Calculations on gadolinium tungstate (Gd2W3O12) (No. 60) with r2SCAN (remark: the magnetic order is undecided) yield a largest site-resolved magnetic moment of 6.86 μB, a Js of 0.00 T and an energy gain of the FM state over the most stable alternative spin configuration of 0.0 meV per magnetic atom.
Calculations on Sc6Al2N (No. 225) with r2SCAN (remark: the magnetic order is undecided) yield a largest site-resolved magnetic moment of 0.06 μB, a Js of 0.06 T, a modulus of the electron spin polarization P(EF) of 2 % and an energy gain of the FM state over the most stable alternative spin configuration of 1 meV per magnetic atom.
With r2SCAN+U, we obtain for Cu3Co3Te2O12 (No. 148) a largest site-resolved magnetic moment of 2.59 μB, a Js of 0.00 T and an energy gain of the FM state over the most stable alternative spin configuration of -8 meV per magnetic atom.
Calculations on Cu5MgO8 (No. 119) with r2SCAN+U yield a largest site-resolved magnetic moment of 0.99 μB and a Js of 0.00 T.
Calculations on FeGa (P4/mmm) with r2SCAN yield a largest site-resolved magnetic moment of 2.61 μB, a Js of 0.00 T, a modulus of the electron spin polarization P(EF) of 0.00 % and an energy gain of the FM state over the most stable alternative spin configuration of -134 meV per magnetic atom.
With r2SCAN, we obtain for Ti3BiTe (No. 129) a largest site-resolved magnetic moment of 1.04 μB, a Js of 0.00 T, a modulus of the electron spin polarization P(EF) of 0.00 % and an energy gain of the FM state over the most stable alternative spin configuration of -18 meV per magnetic atom.
Calculations on mullite-type YMn2O5 with r2SCAN yield a largest site-resolved magnetic moment of 3.15 μB, a Js of 0.00 T and an energy gain of the FM state over the most stable alternative spin configuration of -31 meV per magnetic atom. When YMn2O5 (phase not stated) is measured, the ordered moment is 2.78 μB (for Mn, 4.2 K, Mn4+ site, helical order, neutron diffraction).
Calculations on LiBa2Fe2N3 (No. 15) with r2SCAN yield a largest site-resolved magnetic moment of 2.48 μB, a Js of 0.00 T and an energy gain of the FM state over the most stable alternative spin configuration of -435 meV per magnetic atom.
With r2SCAN, we obtain for Sc3V2Si3 (No. 193) a largest site-resolved magnetic moment of 1.44 μB, a Js of 0.00 T, a modulus of the electron spin polarization P(EF) of 0.00 % and an energy gain of the FM state over the most stable alternative spin configuration of -79 meV per magnetic atom.
With r2SCAN+U, we obtain for FeV2O6 (No. 15) a largest site-resolved magnetic moment of 3.44 μB, a Js of 0.00 T and an energy gain of the FM state over the most stable alternative spin configuration of -1 meV per magnetic atom.
With r2SCAN, we obtain for Ti4V3 (No. 166) a largest site-resolved magnetic moment of 1.89 μB, a Js of 0.00 T and a modulus of the electron spin polarization P(EF) of 0.00 %.
With r2SCAN+U+rVV10, we obtain for Ge2MoO6 (No. 15) (remark: the magnetic order is undecided) a largest site-resolved magnetic moment of 1.07 μB, a Js of 0.20 T and an energy gain of the FM state over the most stable alternative spin configuration of 0.0 meV per magnetic atom.
With r2SCAN, we obtain for MgMnPd6 (No. 107) (remark: the magnetic order is undecided) a largest site-resolved magnetic moment of 4.20 μB, a Js of 0.51 T, a modulus of the electron spin polarization P(EF) of 39 % and an energy gain of the FM state over the most stable alternative spin configuration of 5 meV per magnetic atom.
Calculations on Tc7Ni9 (No. 139) with r2SCAN yield a largest site-resolved magnetic moment of 0.74 μB, a Js of 0.32 T, a modulus of the electron spin polarization P(EF) of 21 % and an energy gain of the FM state over the most stable alternative spin configuration of 23 meV per magnetic atom.
With r2SCAN, we obtain for Cu6MnTaSe8 (No. 216) a largest site-resolved magnetic moment of 2.92 μB, a Js of 0.00 T and an energy gain of the FM state over the most stable alternative spin configuration of -30 meV per magnetic atom.
Calculations on Ca2Mn(OH)6 (No. 14) with r2SCAN+U (remark: the magnetic order is undecided) yield a largest site-resolved magnetic moment of 4.19 μB, a Js of 0.43 T and an energy gain of the FM state over the most stable alternative spin configuration of -1 meV per magnetic atom.